Simulation summary

| compound | case | method | remark | result |
|---|---|---|---|---|
| bare W(110) | reaction [C4H10O3P]H* + MoO2Cl2 → [C4H10O3P]MoOCl2(OH)* at a full inhibitor layer of butylphosphonic acid (bound by BuPO3H2 → PC4H10O3* + ½ H2; 5.4 per nm²), 1.48 nm² cell, gas at 10 Pa | transition-state theory on r2SCAN+rVV10 | not checked against measurements; with estimated vibrations | log10 of the reverse rate constant in s⁻¹ (400 °C) 10.6 |
| clean ruthenium (0001) surface | reaction HfCp(NMe2)3 → C11H22HfN3* + H* (by C-H scission; HfCp(NMe2)3 = (cyclopentadienyl)tris(dimethylamido)hafnium) at a full inhibitor layer of hexafluoroacetylacetone (enol) (bound by Hhfac → C5HO2F6* + ½ H2; 2.5 per nm²), less one molecule per cell,, surface cell area 1.57 nm² | rev-vdW-DF2//r2SCAN+rVV10 | not checked against measurements; a product has no bond to the surface, and might desorb | reaction energy (from the separated reactants to the adsorbed products) -1.77 eV |
| CH<sub>2</sub>CNH adsorbate on Rh(111) | - | RPBE//rev-vdW-DF2 | the same calculation in rev-vdW-DF2 missed its lab check | adsorption energy (negative if bound) -1.25 eV; formation energy (against CH4(g), NH3(g) and H2(g)) 3.18 eV |
| CH4 adsorbed on Si(111), with one Cl on each top Si atom | coverage 0.87 per nm², intact | rev-vdW-DF2//r2SCAN+rVV10 | not checked against measurements | adsorption energy (negative if bound) -0.10 eV |
| monoclinic HfO<sub>2</sub> (P21/c) alloyed with Ce at 9.38% of the metal sites | 0 GPa, Hf<sub>29</sub>Ce<sub>3</sub>O<sub>64</sub> quasirandom supercell, single configuration | hybrid DFT (HSE06) | not checked against measurements | calculated band gap (counting any defect levels) 4.17 eV |
| extra hydrogen atom in an interstitial position near the Al<sub>2</sub>O<sub>3</sub>/SiC(0001) boundary (4H polytype) | 4.8 Å into the 4H-SiC from interface 2, the C face, (000-1), of 4H-SiC against Al2O3, bonded to 1 C + 1 Si at charge +1, bonded to 3 Si at charge -1 | TASK | one site in one model; the same calculation in HSE06 missed its lab check | transition level above valence band of 4H-SiC (+1/-1) 1.44 eV |
| the gas-phase ion-pair formation e⁻ + B(SH)3 → B(SH)2⁺ + SH⁻ + e⁻ | - | PBE0-D3(BJ)//ωB97X-D3(BJ) | not checked against measurements | thermochemical threshold energy at 0 K 9.09 eV |
| free-standing (011) slab of polar orthorhombic (Pca21) HfO<sub>2</sub> with 8 cation layers | polar axis along c, 3 O per surface replaced by 2 F each, per 37 Å² cell | r2SCAN+rVV10 | not checked against measurements; includes the effect of the field from its faces' net charge | excess energy per surface area (mean of both faces, relative to the crystal and free HF and H2O at 0 K) -0.622 J/m²; energy relative to the bulk monoclinic (P21/c) phase and free HF and H2O at 0 K -135.5 meV per cation |
| amorphous InGaZnO<sub>4</sub> cooled from the melt at 270 K/ps | 24 Ga atoms, defect-free, melt-quenched sample 7 | HSE06 on r2SCAN geometries | such values missed their lab check; a learned potential made the glass | mean size of the quadrupole coupling C_Q of ⁷¹Ga (over all) 17.9 MHz; mean size of the quadrupole coupling C_Q of ⁷¹Ga (over the 18 bonded to 4 O) 18.9 MHz; mean size of the quadrupole coupling C_Q of ⁷¹Ga (over the 6 bonded to 5 O) 14.9 MHz |
| gas-phase dissociative ionization e⁻ + GaMe3(C2H4) → GaMe2(C2H4)⁺ + CH3 + 2 e⁻ | - | r2SCAN-D4//ωB97X-D3(BJ) | not checked against measurements | thermochemical threshold energy at 0 K 8.44 eV |
| cluster of 6 Mo atoms on Cu(100) | most favorable adsorption geometry found, cluster unreacted with the surface | RPBE | the same calculation in r2SCAN+rVV10 missed its lab check | binding energy per atom against isolated adatoms (positive if bound) 1.93 eV; energy per atom relative to the bulk metal 1.55 eV; binding energy per atom against free atoms (positive if bound) 4.10 eV; energy to split into adsorbed clusters of 4 and 2 atoms 1.51 eV; energy to split into adsorbed clusters of 3 and 3 atoms 2.41 eV |
| monoclinic (P21/c) HfO2 with Ba on 9.38% of the cation sites and compensating vacancies on 4.69% of the O sites | stress-free, one quasi-random Hf29Ba3O61 cell | r2SCAN+rVV10 | - | mean Born effective charge of Ba 2.87 e; mean Born effective charge of Hf 5.08 e; mean Born effective charge of O -2.56 e |
| adsorbate-free Co(0001) | Mo atom (in Cl4Mo; bonded to 4 Cl, and to 5 Co of the surface) of reacted MoCl5 (split into Cl4Mo (on Co) and Cl (on Co)), adsorbed at a surface density of 1.19 × 10¹⁴ per cm² | r2SCAN on r2SCAN+rVV10 geometries | other products may be lower | Bader charge of Mo (ground state) 1.25 e; Bader charge of Mo (with the core hole, counting its charge) 0.91 e; local spin moment of Mo (ground state) 1.18 μB; local spin moment of Mo (with the core hole) 1.75 μB; adsorbate's gain of Bader electrons with the core hole (which overstates the charge transfer) 1.17 |
| amorphous In-Zn oxide (In:Zn = 2:1) | In atom (bonded to 5 O at 2.09 to 2.24 Å), defect-free, quenched sample 2 | DFT (r2SCAN) | such values missed their lab check, which had only other elements; a learned potential made the glass; the sign means little, as η is near 1 | quadrupole coupling C_Q of ¹¹⁵In -86 MHz; field-gradient asymmetry η 0.98 |
| In-Ga-O in the amorphous phase (In:Ga at. ratio 2:1) | O atom (bonded to 2 In and 1 Ga; 2.92 Å from the defect) at an O vacancy holding one H (charge -1; as H on metal; the missing O was bonded to 3 In and 1 Ga; nearest metals In at 1.7 Å, Ga at 2.2 Å, In at 2.2 Å, Ga at 2.5 Å and Ga at 3.5 Å) | LAK on r2SCAN geometries | such values missed their lab check; a learned potential made the glass; metals trap two of the electrons, and in HSE06 such forms are almost never as stable as charge +1 | quadrupole coupling C_Q of ¹⁷O 3.21 MHz |
| (0001)-oriented wurtzite Al<sub>0.75</sub>Sc<sub>0.25</sub>N between short-circuited nitrogen-terminated TaN(111) electrodes | thickness 8 cation layers, zigzag-chain ordering of the minority cation, B1-TaN strained to the film's in-plane lattice, single domain, abrupt interfaces, P pointing from the first layer to the last | r2SCAN+rVV10 | not checked against measurements; an electrode reconstructed | density of states at the Fermi level in cation plane 7 0.00065 per eV per cation; density of states at the Fermi level in cation plane 8 0.0047 per eV per cation |